Calculated properties

When NNbO₂Sr (space group P4/mmm) is calculated with vdW-DF, the relative energy vs. the Ima2 polymorph is 83.85 meV per atom.